First-principles data

tetragonal FeMn [P4/nmm] by r²SCAN -> calculated band gap 0.00 eV
monoclinic VHfSe4 [C2/m] by r²SCAN+rVV10 -> normalized volume derivative of the magnetic moment, (V/M)(dM/dV) 0.17, bulk modulus 29.8 GPa
monoclinic Sn5F12 [P21/c] by r²SCAN -> m_e* 1.60 m0
hexagonal Zn3Rh9Y3Si2 [P-62m] by r²SCAN -> absorption cross section per unit volume of a small sphere in water from 400 to 700 nm 17 μm²/μm³, absorption cross section per unit volume of a small sphere in water from 700 to 1350 nm 6.0 μm²/μm³
orthorhombic IrLa3Sr [Imma] by r²SCAN -> Sr-4d N(E_F) per eV per Sr atom 0.81, La-5d N(E_F) per eV per La atom 1.26, La-4f N(E_F) per eV per La atom 0.11, Ir-5d N(E_F) per eV per Ir atom 0.13
orthorhombic CoNaK2F6 [Immm] by r²SCAN+U -> V_zz(K) -0.24 ×10²¹ V/m², EFG asymmetry parameter η at the K site 0.61, absolute value of the nuclear quadrupole coupling constant of potassium 0.357 MHz, highest pure quadrupole resonance frequency of potassium 0.189 MHz, V_zz(Na) -0.117 ×10²¹ V/m², EFG asymmetry parameter η at the Na site 0.14
Tl3Ba2NpTe6 [C2/m] by r²SCAN+rVV10 -> number of electrons in occupied 6s states per Tl atom 1.9, normalized first moment of the occupied Tl 6s projected density of states about E_F -4.49 eV, number of electrons in occupied 6p states per Tl atom 1.2, number of electrons in occupied 5p states per Ba atom 6.0, normalized first moment of the occupied Ba 5p projected density of states about E_F -12.93 eV, number of electrons in occupied 6d states per Np atom 2.4
orthorhombic CoTaZr [Fddd] by r²SCAN -> absolute value of the nuclear quadrupole coupling constant of tantalum 774 MHz, highest pure quadrupole resonance frequency of tantalum 155 MHz, V_zz(Co) 2.09 ×10²¹ V/m², EFG asymmetry parameter η at the Co site 0.04, absolute value of the nuclear quadrupole coupling constant of cobalt 21.2 MHz, highest pure quadrupole resonance frequency of cobalt 4.54 MHz
tetragonal ordered Cs0.5Rb0.5InBr4 [I-4] by r²SCAN+rVV10 -> m_e* 0.55 m0
hexagonal Fe2(SeO3)3 (iron(III) selenite) [P63/m] by r²SCAN+U shifted to the HSE06 gap -> long-wavelength refractive index 1.96, optical permittivity ε_opt 3.86, real part of the complex refractive index at 589 nm 2.03, static electronic birefringence 0.111, optical anisotropy Δn (589 nm) 0.124, V_d 18
ScPt9In2 [P4/mmm] by r²SCAN -> elastic stiffness constant C11 299 GPa, elastic stiffness constant C12 179 GPa, elastic stiffness constant C13 180 GPa, elastic stiffness constant C33 295 GPa, elastic stiffness constant C44 92.5 GPa, elastic stiffness constant C66 95.4 GPa
monoclinic MnCaF6 [C2/m] by HSE -> calculated band gap 5.58 eV
hexagonal HfBaSi3O9 [P-6c2] by GW (G0W0 from r²SCAN) -> calculated band gap 7.65 eV
monoclinic C5H7NO5S [P21/c] by r²SCAN+rVV10 shifted to the HSE06 gap -> long-wavelength refractive index 1.61, optical permittivity ε_opt 2.61, real part of the complex refractive index at 589 nm 1.63, static electronic birefringence 0.070, optical anisotropy Δn (589 nm) 0.072, V_d 57
monoclinic NpPa2K2Se6 [C2/m] by r²SCAN+rVV10 -> hole effective mass along [010] 6.2 m0, hole eff. mass (6° from a) 19 m0
tetragonal SnMgK2S4 [I-4], 119Sn Mössbauer spectrum by r²SCAN+rVV10 -> Sn isomer shift δ (vs. CaSnO3 or SnO2) 1.26 mm/s, quadrupole splitting (QS) at the Sn site -0.49 mm/s, V_zz(Sn) 5.93 ×10²¹ V/m², EFG asymmetry parameter η at the Sn site 0.00
monoclinic PtAg3Cl2F6 [C2/m] by r²SCAN -> cell volume per atom 16.6 Å^3/atom
rhombohedral U3PaK2O12 [R-3m] by r²SCAN -> magnetic moment per atom 0.06 μB per atom
orthorhombic CrAlNa2F8 [Cmmm] by HSE -> calculated direct band gap 5.21 eV
rhombohedral Ga2Ir3Ti2 [R-3m] by r²SCAN -> electronic DOS at the Fermi energy 0.26 per eV per atom
Ru2Sb3P [Pm] by r²SCAN -> number of electrons in occupied 4d states per Ru atom 7.5, DOS-weighted average of E − E_VBM over occupied Ru 4d states -2.50 eV, number of electrons in occupied 5s states per Sb atom 1.6, DOS-weighted average of E − E_VBM over occupied Sb 5s states -9.46 eV, number of electrons in occupied 5p states per Sb atom 3.2, DOS-weighted average of E − E_VBM over occupied Sb 5p states -3.40 eV
orthorhombic AlTa3N [Cmcm] by r²SCAN -> cell volume per atom 14.4 Å^3/atom
hexagonal Mo6BaTe6 [P-6] by r²SCAN+rVV10 -> spectral extent of optical hyperbolicity 0.30 eV, mean interband ε″ (800–2500 nm) 2.6
tetragonal GaPd14Mg [P4/mmm] by r²SCAN -> cell volume per atom 14.9 Å^3/atom